Relaxed structures from a DFT study of the ligand transfer F* + Hacac → acac* + HF, which hands acac to a top Al atom (originally bonded to 5 F) on amorphous AlF3

They can include metastable forms and reference structures, such as a clean host or a free molecule. Learned potentials proposed many of the starting structures, and made any amorphous part.

A slab (Al26C5F78H8O2), relaxed in r2SCAN+rVV10 with the first 46 atoms held:
119
Lattice="11.8 0 0 0 11.8 0 0 0 27.5" pbc="T T F"
F 4.232 4.825 6
F 7.532 1.779 6.13
F 10.342 5.325 6.443
F 2.016 9.974 6.829
F 7.903 9.888 6.899
Al 4.697 4.267 7.444
F 6.122 3.341 7.53
Al 11.364 5.458 7.707
F 3.71 11.646 7.723
Al 7.35 1.844 7.753
F 1.009 4.67 7.779
F 11.747 7.155 7.963
F 8.115 0.281 8.149
F 3.412 3.431 8.271
Al 2.283 10.611 8.316
F 5.844 1.202 8.478
F 8.47 3.032 8.482
Al 7.776 10.323 8.475
F 5.192 5.487 8.572
F 8.336 5.902 8.649
F 10.634 9.55 8.709
F 6.002 10.549 8.81
F 1.229 0.101 8.916
F 10.462 4.67 9.047
F 7.917 8.578 9.028
F 1.334 9.37 9.172
Al 4.735 11.797 9.189
F 10.519 0.716 9.45
Al 11.653 8.364 9.37
F 3.644 1.397 9.634
Al 8.75 4.389 9.651
F 3.485 10.546 9.693
F 10.215 7.314 9.765
F 1.349 2.265 10.023
F 6.98 4.283 10.031
F 1.316 7.132 9.981
Al 8.42 7.184 9.966
Al 3.026 3.008 10.056
Al 0.193 0.911 10.196
F 8.186 10.702 10.195
F 4.612 3.821 10.345
F 2.213 4.594 10.252
F 6.625 6.798 10.317
F 7.722 1.379 10.414
Al 5.566 5.362 10.387
F 4.015 6.357 10.532
F 5.336 0.186 10.871
F 8.837 5.692 10.896
F 9.273 3.35 11.013
F 11.452 8.995 11.118
Al 2.311 6.208 11.156
F 0.511 11.397 11.34
Al 8.424 0.21 11.385
F 8.616 8.217 11.442
F 11.184 1.871 11.511
F 3.242 2.45 11.76
F 0.712 5.884 11.871
F 9.883 11.09 11.885
F 5.328 9.766 12.037
F 5.822 5.053 12.153
F 2.455 7.618 12.263
Al 11.383 10.181 12.436
F 11.084 4.21 12.55
F 3.03 5.174 12.545
F 7.116 11.571 12.494
F 3.445 11.671 12.525
F 8.934 1.439 12.619
Al 10.036 2.818 12.571
F 5.267 7.361 12.633
Al 5.294 11.478 12.586
F 10.193 6.668 12.777
F 7.606 6.558 12.906
F 1.344 1.723 12.998
F 1.1 9.525 13.087
Al 8.855 7.851 13.179
Al 3.159 1.524 13.279
F 4.989 1.281 13.408
Al 11.625 5.711 13.365
F 10.143 9.132 13.373
F 7.417 8.936 13.535
Al 6.04 6.065 13.639
Al 5.512 8.86 13.603
F 8.962 3.855 13.712
F 11.569 11.424 13.808
F 3.752 8.938 13.931
F 10.932 2.139 14.01
F 0.497 7.222 13.989
Al 2.061 8.231 13.983
F 3.241 3.099 14.146
F 1.172 4.741 14.149
F 5.527 10.594 14.186
Al 2.952 4.92 14.338
Al 0.53 1.071 14.45
F 4.724 5.169 14.407
F 2.815 6.682 14.601
F 2.376 0.691 14.691
F 7.112 5.147 14.746
F 10.665 5.301 14.816
F 8.896 7.007 14.832
F 5.875 7.527 14.813
Al 8.884 5.158 14.994
F 1.739 8.889 15.495
F 0.327 1.266 16.081
O 2.846 4.525 16.15
H 0.574 6.134 16.357
H 3.365 2.994 16.535
F 8.889 4.648 16.559
H 2.006 6.893 16.999
O 3.242 2.198 17.115
C 2 4.76 17.103
C 1.309 6.07 17.163
C 2.323 2.503 17.991
C 1.746 3.766 18.05
H 0.784 6.195 18.107
H 1.324 0.704 18.291
H 1.018 3.96 18.822
C 1.937 1.391 18.882
H 2.821 0.843 19.209
H 1.361 1.738 19.735

A slab (Al26C5F78H8O2), relaxed in r2SCAN+rVV10 with the first 46 atoms held:
119
Lattice="11.8 0 0 0 11.8 0 0 0 27.5" pbc="T T F"
F 4.232 4.825 6
F 7.532 1.779 6.13
F 10.342 5.325 6.443
F 2.016 9.974 6.829
F 7.903 9.888 6.899
Al 4.697 4.267 7.444
F 6.122 3.341 7.53
Al 11.364 5.458 7.707
F 3.71 11.646 7.723
Al 7.35 1.844 7.753
F 1.009 4.67 7.779
F 11.747 7.155 7.963
F 8.115 0.281 8.149
F 3.412 3.431 8.271
Al 2.283 10.611 8.316
F 5.844 1.202 8.478
F 8.47 3.032 8.482
Al 7.776 10.323 8.475
F 5.192 5.487 8.572
F 8.336 5.902 8.649
F 10.634 9.55 8.709
F 6.002 10.549 8.81
F 1.229 0.101 8.916
F 10.462 4.67 9.047
F 7.917 8.578 9.028
F 1.334 9.37 9.172
Al 4.735 11.797 9.189
F 10.519 0.716 9.45
Al 11.653 8.364 9.37
F 3.644 1.397 9.634
Al 8.75 4.389 9.651
F 3.485 10.546 9.693
F 10.215 7.314 9.765
F 1.349 2.265 10.023
F 6.98 4.283 10.031
F 1.316 7.132 9.981
Al 8.42 7.184 9.966
Al 3.026 3.008 10.056
Al 0.193 0.911 10.196
F 8.186 10.702 10.195
F 4.612 3.821 10.345
F 2.213 4.594 10.252
F 6.625 6.798 10.317
F 7.722 1.379 10.414
Al 5.566 5.362 10.387
F 4.015 6.357 10.532
F 5.329 0.187 10.876
F 8.838 5.692 10.896
F 9.274 3.351 11.014
F 11.447 8.991 11.114
Al 2.31 6.211 11.158
F 0.508 11.394 11.335
Al 8.429 0.211 11.384
F 8.618 8.217 11.443
F 11.188 1.876 11.51
F 3.241 2.443 11.759
F 0.714 5.888 11.879
F 9.884 11.088 11.885
F 5.331 9.769 12.042
F 5.826 5.051 12.15
F 2.462 7.611 12.272
Al 11.386 10.175 12.434
F 3.035 5.174 12.542
F 7.118 11.577 12.495
F 3.447 11.667 12.55
F 8.942 1.439 12.619
Al 10.042 2.82 12.571
F 11.084 4.216 12.555
F 5.277 7.365 12.628
Al 5.298 11.479 12.591
F 10.194 6.667 12.782
F 7.613 6.557 12.901
F 1.348 1.68 12.991
F 1.106 9.519 13.068
Al 8.859 7.85 13.181
Al 3.158 1.524 13.282
F 4.994 1.286 13.416
Al 11.627 5.717 13.379
F 10.146 9.131 13.374
F 7.421 8.935 13.538
Al 6.05 6.071 13.628
Al 5.516 8.859 13.606
F 8.964 3.848 13.715
F 11.572 11.413 13.807
F 3.762 8.927 13.937
F 10.947 2.141 14.008
F 0.497 7.227 13.996
Al 2.06 8.229 13.996
F 3.24 3.105 14.13
F 1.174 4.74 14.146
F 5.533 10.596 14.192
Al 2.958 4.922 14.33
F 4.73 5.18 14.397
Al 0.529 1.057 14.456
F 2.804 6.674 14.62
F 2.389 0.737 14.73
F 7.111 5.141 14.737
F 10.664 5.298 14.827
F 8.891 6.999 14.835
F 5.885 7.522 14.811
Al 8.89 5.151 14.997
F 1.735 8.937 15.478
H 4.964 3.002 15.993
F 0.286 1.223 16.084
O 2.745 4.578 16.139
H 1.122 4.574 16.586
F 8.843 4.607 16.551
C 4.713 3.476 16.945
C 3.254 3.757 16.999
H 5.272 4.413 16.978
O 0.439 4.171 17.18
H 5.029 2.829 17.759
C 2.432 3.161 17.953
C 1.052 3.347 17.983
H 11.475 1.825 18.311
H 2.868 2.474 18.661
C 0.156 2.613 18.898
H 11.172 3.275 19.265
H 0.702 2.159 19.72

A slab (Al26C5F78H8O2), relaxed in r2SCAN+rVV10 with the first 46 atoms held:
119
Lattice="11.8 0 0 0 11.8 0 0 0 27.5" pbc="T T F"
F 4.232 4.825 6
F 7.532 1.779 6.13
F 10.342 5.325 6.443
F 2.016 9.974 6.829
F 7.903 9.888 6.899
Al 4.697 4.267 7.444
F 6.122 3.341 7.53
Al 11.364 5.458 7.707
F 3.71 11.646 7.723
Al 7.35 1.844 7.753
F 1.009 4.67 7.779
F 11.747 7.155 7.963
F 8.115 0.281 8.149
F 3.412 3.431 8.271
Al 2.283 10.611 8.316
F 5.844 1.202 8.478
F 8.47 3.032 8.482
Al 7.776 10.323 8.475
F 5.192 5.487 8.572
F 8.336 5.902 8.649
F 10.634 9.55 8.709
F 6.002 10.549 8.81
F 1.229 0.101 8.916
F 10.462 4.67 9.047
F 7.917 8.578 9.028
F 1.334 9.37 9.172
Al 4.735 11.797 9.189
F 10.519 0.716 9.45
Al 11.653 8.364 9.37
F 3.644 1.397 9.634
Al 8.75 4.389 9.651
F 3.485 10.546 9.693
F 10.215 7.314 9.765
F 1.349 2.265 10.023
F 6.98 4.283 10.031
F 1.316 7.132 9.981
Al 8.42 7.184 9.966
Al 3.026 3.008 10.056
Al 0.193 0.911 10.196
F 8.186 10.702 10.195
F 4.612 3.821 10.345
F 2.213 4.594 10.252
F 6.625 6.798 10.317
F 7.722 1.379 10.414
Al 5.566 5.362 10.387
F 4.015 6.357 10.532
F 5.332 0.191 10.872
F 8.839 5.693 10.896
F 9.275 3.355 11.019
F 11.457 8.994 11.12
Al 2.307 6.206 11.153
F 0.514 11.395 11.336
Al 8.427 0.211 11.385
F 8.623 8.219 11.442
F 11.187 1.875 11.51
F 3.236 2.448 11.764
F 0.714 5.888 11.887
F 9.885 11.091 11.882
F 5.331 9.775 12.035
F 5.837 5.054 12.142
F 2.46 7.615 12.258
Al 11.388 10.185 12.436
F 3.021 5.162 12.535
F 7.116 11.577 12.495
F 3.444 11.67 12.539
F 8.936 1.442 12.619
Al 10.041 2.819 12.578
F 11.086 4.214 12.568
F 5.284 7.37 12.619
Al 5.294 11.486 12.589
F 10.199 6.667 12.791
F 7.621 6.559 12.903
F 1.342 1.703 13.008
F 1.105 9.522 13.094
Al 8.864 7.857 13.179
Al 3.152 1.523 13.289
F 4.987 1.288 13.411
Al 11.631 5.711 13.391
F 10.149 9.135 13.374
F 7.421 8.938 13.533
Al 6.052 6.074 13.62
Al 5.519 8.866 13.595
F 8.963 3.859 13.729
F 11.572 11.421 13.8
F 3.759 8.935 13.921
F 10.934 2.139 14.011
F 0.507 7.224 14.002
Al 2.07 8.225 13.974
F 3.234 3.1 14.154
F 1.174 4.74 14.175
F 5.529 10.596 14.187
Al 2.949 4.904 14.321
F 4.734 5.171 14.357
Al 0.525 1.064 14.472
F 2.828 6.671 14.587
F 2.384 0.71 14.718
F 7.111 5.16 14.747
F 10.662 5.306 14.841
F 8.894 7.019 14.836
F 5.874 7.527 14.806
Al 8.885 5.173 14.996
F 1.774 8.861 15.505
F 0.278 1.212 16.091
O 3.02 4.576 16.145
H 4.412 3.675 16.391
F 8.84 4.704 16.581
H 1.979 7.144 16.835
O 5.235 3.561 16.932
H 0.933 5.748 17.068
C 3 5.318 17.203
C 1.849 6.225 17.421
C 5.16 4.409 17.925
C 4.063 5.243 18.11
H 7.226 4.642 18.222
H 1.754 6.502 18.468
C 6.339 4.395 18.814
H 4.047 5.879 18.982
H 6.495 3.384 19.195
H 6.231 5.092 19.64

A slab (Al26C5F77H7O2), relaxed in r2SCAN+rVV10 with the first 46 atoms held:
117
Lattice="11.8 0 0 0 11.8 0 0 0 27.5" pbc="T T F"
F 4.232 4.825 6
F 7.532 1.779 6.13
F 10.342 5.325 6.443
F 2.016 9.974 6.829
F 7.903 9.888 6.899
Al 4.697 4.267 7.444
F 6.122 3.341 7.53
Al 11.364 5.458 7.707
F 3.71 11.646 7.723
Al 7.35 1.844 7.753
F 1.009 4.67 7.779
F 11.747 7.155 7.963
F 8.115 0.281 8.149
F 3.412 3.431 8.271
Al 2.283 10.611 8.316
F 5.844 1.202 8.478
F 8.47 3.032 8.482
Al 7.776 10.323 8.475
F 5.192 5.487 8.572
F 8.336 5.902 8.649
F 10.634 9.55 8.709
F 6.002 10.549 8.81
F 1.229 0.101 8.916
F 10.462 4.67 9.047
F 7.917 8.578 9.028
F 1.334 9.37 9.172
Al 4.735 11.797 9.189
F 10.519 0.716 9.45
Al 11.653 8.364 9.37
F 3.644 1.397 9.634
Al 8.75 4.389 9.651
F 3.485 10.546 9.693
F 10.215 7.314 9.765
F 1.349 2.265 10.023
F 6.98 4.283 10.031
F 1.316 7.132 9.981
Al 8.42 7.184 9.966
Al 3.026 3.008 10.056
Al 0.193 0.911 10.196
F 8.186 10.702 10.195
F 4.612 3.821 10.345
F 2.213 4.594 10.252
F 6.625 6.798 10.317
F 7.722 1.379 10.414
Al 5.566 5.362 10.387
F 4.015 6.357 10.532
F 5.329 0.164 10.871
F 8.821 5.715 10.924
F 9.293 3.347 10.998
Al 2.271 6.205 11.15
F 11.474 8.981 11.123
F 0.571 11.404 11.32
Al 8.454 0.196 11.358
F 8.571 8.283 11.383
F 11.241 1.916 11.505
F 3.262 2.475 11.784
F 9.945 11.038 11.792
F 0.726 5.846 11.996
F 5.37 9.756 12.073
F 5.954 5.104 12.17
F 2.503 7.56 12.305
F 3.106 5.132 12.424
Al 11.466 10.212 12.412
F 7.141 11.568 12.477
F 9.063 1.321 12.564
Al 10.038 2.795 12.582
Al 5.319 11.479 12.598
F 3.462 11.664 12.579
F 10.93 4.287 12.678
F 5.473 7.368 12.667
F 10.224 6.841 12.884
F 1.405 1.722 13.014
Al 8.928 8.016 13.048
F 1.164 9.516 13.059
Al 3.216 1.549 13.319
F 7.832 6.662 13.255
F 5.023 1.299 13.357
F 10.181 9.237 13.397
F 8.722 3.483 13.632
Al 11.565 5.727 13.566
F 7.534 9.025 13.586
Al 6.187 6.054 13.722
Al 5.576 8.863 13.65
F 11.635 11.442 13.765
F 3.821 8.841 13.95
F 10.999 2.147 14.004
F 0.562 7.255 14.026
Al 2.096 8.214 14.022
Al 3.008 4.933 14.121
F 3.269 3.169 14.229
F 1.267 4.705 14.214
F 5.554 10.595 14.21
F 4.729 5.232 14.388
Al 0.581 1.08 14.465
F 2.809 6.587 14.69
F 2.44 0.771 14.751
F 7.125 5.019 14.761
F 5.971 7.552 14.871
F 10.704 5.442 14.978
F 6.19 2.781 15.131
Al 7.768 3.323 15.161
O 8.486 1.66 15.459
F 1.82 8.954 15.492
H 9.655 11.224 15.555
F 0.298 1.134 16.086
C 9.155 1.271 16.476
O 8.516 4.051 16.605
C 9.434 11.608 16.551
H 8.524 11.107 16.896
H 10.25 11.377 17.231
C 9.592 2.141 17.481
C 9.296 3.496 17.472
H 10.492 5.156 17.938
H 10.237 1.752 18.254
C 9.876 4.43 18.475
H 9.075 4.99 18.961
H 10.479 3.917 19.219
